Computed values

r2SCAN+U gives FeInIrO$_{6}$ [P-31c, trigonal] an Ir–O nearest-neighbor distance of 1.93 angstrom, a Fe–O nearest-neighbor distance of 2.05 angstrom and an In–O nearest-neighbor distance of 2.14 angstrom.
r2SCAN+rVV10 gives CdI$_{4}$InRb [P2$_{1}$/m, monoclinic] a Cd–I nearest-neighbor distance of 2.76 angstrom, an In–I nearest-neighbor distance of 3.44 angstrom and a Rb–I nearest-neighbor distance of 3.60 angstrom.
r2SCAN gives Au$_{2}$InSn [Pm, monoclinic] an Au–Sn nearest-neighbor distance of 2.80 angstrom and an Au–In nearest-neighbor distance of 2.81 angstrom.
r2SCAN gives V2AuSn [I4/mmm] an Au–Sn nearest-neighbor distance of 2.84 angstrom and a V–V nearest-neighbor distance of 2.84 angstrom.
r2SCAN predicts that BaGa$_{2}$In [Pnma, orthorhombic] has a Ga–Ga nearest-neighbor distance of 2.57 angstrom, an In–Ga nearest-neighbor distance of 2.81 angstrom and a Ba–Ga nearest-neighbor distance of 3.48 angstrom.
r2SCAN+rVV10 gives Cl$_{8}$Pa$_{2}$Se [C2/m, monoclinic] a Pa–Cl nearest-neighbor distance of 2.48 angstrom and a Pa–Se nearest-neighbor distance of 2.69 angstrom.
r2SCAN gives Y5Rh3 [P-1] an Y–Rh nearest-neighbor distance of 2.71 angstrom.
r2SCAN gives Al$_{10}$Rh$_{2}$Sr [Cmcm, orthorhombic] a Rh–Al nearest-neighbor distance of 2.59 angstrom, an Al–Al nearest-neighbor distance of 2.66 angstrom and a Sr–Al nearest-neighbor distance of 3.21 angstrom.
r2SCAN predicts that Be2SnAs3 [Cc] has a Be–As nearest-neighbor distance of 2.26 angstrom and a Sn–As nearest-neighbor distance of 2.59 angstrom.
r2SCAN predicts that Cu$_{2}$Hf$_{3}$Zn$_{9}$ [Immm, orthorhombic] has a Zn–Zn nearest-neighbor distance of 2.42 angstrom, a Cu–Zn nearest-neighbor distance of 2.48 angstrom, a Hf–Cu nearest-neighbor distance of 2.81 angstrom and a Hf–Zn nearest-neighbor distance of 2.91 angstrom.
r2SCAN+U+rVV10 predicts that AgI$_{4}$LiMn [I-4, tetragonal] has a Li–I nearest-neighbor distance of 2.73 angstrom, a Mn–I nearest-neighbor distance of 2.73 angstrom and an Ag–I nearest-neighbor distance of 2.83 angstrom.
r2SCAN+rVV10 gives BaF$_{12}$Sb$_{2}$ [P-1, triclinic] a Sb–F nearest-neighbor distance of 1.85 angstrom and a Ba–F nearest-neighbor distance of 2.76 angstrom.
r2SCAN+rVV10 predicts that MgSnI4 [C2/m] has a Mg–I nearest-neighbor distance of 2.93 angstrom and a Sn–I nearest-neighbor distance of 3.15 angstrom.
r2SCAN+U gives Cr$_{2}$O$_{8}$PoSn [Cmmm, orthorhombic] a Cr–O nearest-neighbor distance of 1.96 angstrom, a Sn–O nearest-neighbor distance of 2.04 angstrom and a Po–O nearest-neighbor distance of 2.07 angstrom.
r2SCAN+U+rVV10 gives C$_{14}$H$_{18}$N$_{2}$Ni$_{2}$O$_{14}$ [P-1, triclinic] a H–O nearest-neighbor distance of 0.97 angstrom, a H–C nearest-neighbor distance of 1.08 angstrom, a C–O nearest-neighbor distance of 1.25 angstrom, a N–C nearest-neighbor distance of 1.33 angstrom, a C–C nearest-neighbor distance of 1.38 angstrom and a Ni–O nearest-neighbor distance of 2.02 angstrom.
r2SCAN predicts that Al$_{3}$Ba$_{2}$Si$_{2}$ [C2/m, monoclinic] has an Al–Si nearest-neighbor distance of 2.51 angstrom, an Al–Al nearest-neighbor distance of 2.57 angstrom and a Ba–Si nearest-neighbor distance of 3.40 angstrom.
r2SCAN gives As$_{2}$Ni$_{4}$Ti [P4$_{2}$/mnm, tetragonal] a Ni–As nearest-neighbor distance of 2.30 angstrom and a Ti–As nearest-neighbor distance of 2.77 angstrom.
r2SCAN+rVV10 predicts that CaBr2·2H2O [C2/m] has an O–H nearest-neighbor distance of 0.97 angstrom, a Ca–O nearest-neighbor distance of 2.30 angstrom and a H–Br nearest-neighbor distance of 2.37 angstrom.
r2SCAN gives AcCa$_{2}$O$_{6}$Ru [Pc, monoclinic] a Ru–O nearest-neighbor distance of 1.95 angstrom, a Ca–O nearest-neighbor distance of 2.24 angstrom and an Ac–O nearest-neighbor distance of 2.47 angstrom.
r2SCAN+rVV10 predicts that NpRb$_{3}$S$_{6}$Sr$_{2}$ [C2/m, monoclinic] has a Np–S nearest-neighbor distance of 2.65 angstrom, a Sr–S nearest-neighbor distance of 2.98 angstrom and a Rb–S nearest-neighbor distance of 3.26 angstrom.
r2SCAN gives Ir2ZnSi [P4/mmm] an Ir–Si nearest-neighbor distance of 2.48 angstrom and an Ir–Zn nearest-neighbor distance of 2.72 angstrom.
r2SCAN gives CaIrZnGa [C2/m] an Ir–Ga nearest-neighbor distance of 2.49 angstrom, an Ir–Zn nearest-neighbor distance of 2.56 angstrom and a Ca–Ga nearest-neighbor distance of 3.01 angstrom.
r2SCAN+rVV10 predicts that zincalstibite (AlH$_{12}$O$_{12}$SbZn$_{2}$) has an O–H nearest-neighbor distance of 0.98 angstrom, an Al–O nearest-neighbor distance of 1.91 angstrom, a Sb–O nearest-neighbor distance of 1.97 angstrom and a Zn–O nearest-neighbor distance of 2.09 angstrom.
r2SCAN+rVV10 predicts that La$_{2}$PSr [R3m, rhombohedral] has a La–P nearest-neighbor distance of 2.92 angstrom and a Sr–Sr nearest-neighbor distance of 4.16 angstrom.